First-principles data

## monoclinic (P21/c) Hf0.5Zr0.5O2 with La on 12.5% of the cation sites, Si on 6.25% of the cation sites and compensating vacancies on 3.12% of the O sites, stress-free, one quasi-random Hf13Zr13La4Si2O62 cell
DFT-PBEsol results
remark: not checked against measurements
pseudocubic short-axis length: 5.202 Å
pseudocubic lattice parameter bpc, with apc ≤ bpc ≤ cpc: 5.231 Å
longest pseudocubic lattice parameter: 5.332 Å

## P42/nmc-phase Hf0.5Zr0.5O2 whose cation sites are 3.12% Sr and whose O sites are 1.56% vacant, the vacancies compensating the dopant, epitaxial constraint: polar phase (001), biaxial strain 0%, orientation of lowest energy for this phase, 1 SQS, Zr16Hf15SrO63
DFT (LDA) results
remark: not checked against measurements; the tetragonal cell is distorted, and is tetragonal only on average
pseudocubic short-axis length: 5.003 Å
pseudocubic lattice parameter bpc, with apc ≤ bpc ≤ cpc: 5.047 Å
longest pseudocubic lattice parameter: 5.207 Å

## antipolar orthorhombic (Pbca) Hf0.5Zr0.5O2 with Si on 6.25% of the cation sites, clamped to the polar phase's (001) plane at +1% biaxial strain, in its own lowest orientation, one quasi-random Hf15Zr15Si2O64 cell
DFT-PBEsol results
remark: not checked against measurements
pseudocubic short-axis length: 4.936 Å
pseudocubic lattice parameter bpc, with apc ≤ bpc ≤ cpc: 5.068 Å
longest pseudocubic lattice parameter: 5.336 Å

## Ge-substituted ZrO2 (monoclinic, P21/c) with a Ge cation fraction of 6.25%, epitaxial constraint: polar phase (111), biaxial strain 0%, orientation of lowest energy for this phase, 1 SQS, Zr30Ge2O64
DFT (LDA) results
remark: not checked against measurements; the monoclinic phase is strongly distorted
pseudocubic short-axis length: 5.027 Å
pseudocubic lattice parameter bpc, with apc ≤ bpc ≤ cpc: 5.127 Å
longest pseudocubic lattice parameter: 5.330 Å

## tetragonal (P42/nmc) HfO2 with Si on 6.25% of the cation sites, clamped to the polar phase's (111) plane at -1% biaxial strain, in its own lowest orientation, one quasi-random Hf30Si2O64 cell
DFT (LDA) results
remark: not checked against measurements; the tetragonal cell is distorted, and is tetragonal only on average
pseudocubic short-axis length: 4.996 Å
pseudocubic lattice parameter bpc, with apc ≤ bpc ≤ cpc: 5.024 Å
longest pseudocubic lattice parameter: 5.139 Å

## P42/nmc-phase HfO2 whose cation sites are 6.25% Gd and whose O sites are 1.56% vacant, the vacancies compensating the dopant, epitaxial constraint: polar phase (001), biaxial strain -1%, orientation of lowest energy for this phase, 1 SQS, Hf30Gd2O63
DFT-PBEsol results
remark: not checked against measurements
pseudocubic short-axis length: 4.986 Å
pseudocubic lattice parameter bpc, with apc ≤ bpc ≤ cpc: 5.096 Å
longest pseudocubic lattice parameter: 5.194 Å

## tetragonal (P42/nmc) HfO2 doped with 12.5 at.% Ce (cation basis), epitaxial constraint: polar phase (111), biaxial strain -2%, orientation of lowest energy for this phase, 1 SQS, Hf28Ce4O64
r2SCAN+rVV10 results
remark: not checked against measurements; the tetragonal cell is distorted, and is tetragonal only on average
pseudocubic short-axis length: 5.128 Å
pseudocubic lattice parameter bpc, with apc ≤ bpc ≤ cpc: 5.136 Å
longest pseudocubic lattice parameter: 5.260 Å

## tetragonal (P42/nmc) HfO2 with B on 12.5% of the cation sites and compensating vacancies on 3.12% of the O sites, stress-free, one quasi-random Hf28B4O62 cell
DFT (LDA) results
remark: not checked against measurements; the tetragonal cell is distorted, and is tetragonal only on average
pseudocubic short-axis length: 4.901 Å
pseudocubic lattice parameter bpc, with apc ≤ bpc ≤ cpc: 4.944 Å
longest pseudocubic lattice parameter: 5.164 Å

## m-phase HfO2 (P21/c) containing yttrium at 6.25% and niobium at 6.25% of all cations, epitaxial constraint: polar phase (001), biaxial strain +2%, orientation of lowest energy for this phase, 1 SQS, Hf28Y2Nb2O64
r2SCAN+rVV10 results
remark: not checked against measurements
pseudocubic short-axis length: 5.125 Å
pseudocubic lattice parameter bpc, with apc ≤ bpc ≤ cpc: 5.131 Å
longest pseudocubic lattice parameter: 5.345 Å

## tetragonal P42/nmc HfO2 with La substituting 3.12% of the cation sites and F substituting 1.56% of the anion sites, stress-free, Hf31LaO63F SQS supercell, one configuration
DFT-HSE06 results
remark: not checked against measurements; the tetragonal cell is distorted, and is tetragonal only on average
pseudocubic short-axis length: 5.091 Å
pseudocubic lattice parameter bpc, with apc ≤ bpc ≤ cpc: 5.108 Å
longest pseudocubic lattice parameter: 5.235 Å

## tetragonal (P42/nmc) ZrO2 doped with 6.25 at.% Ce (cation basis), epitaxial constraint: polar phase (111), biaxial strain +2%, orientation of lowest energy for this phase, 1 SQS, Zr30Ce2O64
DFT (LDA) results
remark: not checked against measurements; the tetragonal cell is distorted, and is tetragonal only on average
pseudocubic short-axis length: 5.088 Å
pseudocubic lattice parameter bpc, with apc ≤ bpc ≤ cpc: 5.093 Å
longest pseudocubic lattice parameter: 5.187 Å

## antipolar orthorhombic (Pbca) HfO2 with Bi on 12.5% of the cation sites and compensating vacancies on 3.12% of the O sites, stress-free, one quasi-random Hf28Bi4O62 cell
DFT (LDA) results
remark: not checked against measurements
pseudocubic short-axis length: 5.031 Å
pseudocubic lattice parameter bpc, with apc ≤ bpc ≤ cpc: 5.073 Å
longest pseudocubic lattice parameter: 5.206 Å